Computed values

| compound | space group | system | method | remark | result |
|---|---|---|---|---|---|
| HfZrO$_4$ (hafnium zirconate) | Pc, no. 7 | ($\mathrm{Sc_{Hf}}$ + $\mathrm{W_{Hf}}$) complex, polar orthorhombic phase, Hf and Zr in alternate (001) planes, charge +1 | r2SCAN | such values missed their lab check | ΔE$_B$(O 1s) w.r.t. perfect bulk (initial-state approx., 1 atom, 0.9 Å from defect center) 1.55 eV; ΔE$_B$(O 1s) w.r.t. perfect bulk (initial-state approx., 1 atom, 2.0 Å from defect center) -0.04 eV; ΔE$_B$(O 1s) w.r.t. perfect bulk (initial-state approx., 1 atom, 2.3 Å from defect center) -0.09 eV; ΔE$_B$(O 1s) w.r.t. perfect bulk (initial-state approx., 1 atom, 2.5 Å from defect center) 0.82 eV; initial-state O 1s BE shift vs. pristine bulk (one atom at 2.6 Å from the defect center, lower-valued of 2 distinct environments there) 0.40 eV; initial-state O 1s core-level binding energy shift relative to the pristine crystal for an atom 2.6 Å from the defect center (higher value of 2 inequivalent site types at that distance) 0.87 eV |
| beta-gallium sesquioxide | C2/m, no. 12 | ($\mathrm{Ge_{Ga}}$ + $\mathrm{Zn_{Ga}}$) complex, charge 0, on the Ga site with 4 O at 1.84 to 1.87 Å | r2SCAN | such values missed their lab check | ΔE$_B$(O 1s) w.r.t. perfect bulk (initial-state approx., 1 atom, 1.1 Å from defect center) 0.17 eV; initial-state O 1s BE shift vs. pristine bulk (one atom at 2.3 Å from the defect center, lower-valued of 2 distinct environments there) 0.46 eV; initial-state O 1s core-level binding energy shift relative to the pristine crystal for an atom 2.3 Å from the defect center (higher value of 2 inequivalent site types at that distance) 0.68 eV; ΔE$_B$(O 1s) w.r.t. perfect bulk (initial-state approx., 1 atom, 2.4 Å from defect center) -0.62 eV; ΔE$_B$(O 1s) w.r.t. perfect bulk (initial-state approx., 1 atom, 2.5 Å from defect center) -0.43 eV; ΔE$_B$(O 1s) w.r.t. perfect bulk (initial-state approx., 1 atom, 2.9 Å from defect center) -0.03 eV |
| monoclinic hafnium(IV) oxide | P2$_1$/c, no. 14 | ($\mathrm{In_{Hf}}$ + $\mathrm{Si_{Hf}}$) complex, charge -1 | r2SCAN | such values missed their lab check | ΔE$_B$(O 1s) w.r.t. perfect bulk (initial-state approx., 1 atom, 4.3 Å from defect center) -0.80 eV |
| monoclinic ZrO2 | P21/c | Si on Zr's site next to Si on Zr's site, charge 0 | r2SCAN | such values missed their lab check | ΔE$_B$(O 1s) w.r.t. perfect bulk (initial-state approx., 1 atom, 2.8 Å from defect center) 0.14 eV; ΔE$_B$(O 1s) w.r.t. perfect bulk (initial-state approx., 1 atom, 2.9 Å from defect center) 0.19 eV; ΔE$_B$(O 1s) w.r.t. perfect bulk (initial-state approx., 1 atom, 3.4 Å from defect center) 0.13 eV; ΔE$_B$(O 1s) w.r.t. perfect bulk (initial-state approx., 1 atom, 3.5 Å from defect center) -0.57 eV; ΔE$_B$(O 1s) w.r.t. perfect bulk (initial-state approx., 1 atom, 3.9 Å from defect center) -0.72 eV; ΔE$_B$(O 1s) w.r.t. perfect bulk (initial-state approx., 1 atom, 4.5 Å from defect center) -0.70 eV |